clean TiN (100) facet, reaction Ru(EtCp)(NC4H4) → C11H12NRu* + H* (by C-H scission, on the surface's metal atoms; Ru(EtCp)(NC4H4) = (ethylcyclopentadienyl)(pyrrolyl)ruthenium) at a full inhibitor layer of butanethiol (bound by BuSH → C4H9S* + ½ H2; 5.6 per nm²), 1.78 nm² supercell, gas pressure 10 Pa; transition-state theory on rev-vdW-DF2//r2SCAN+rVV10 (remark: not checked against measurements; a structure isn't fully relaxed; from a constrained structure, not a true saddle; the inhibitors move aside, over an unknown barrier; the reference layer relaxed to a lower form; with estimated vibrations); log10 of the reaction probability at 250 °C: -62.8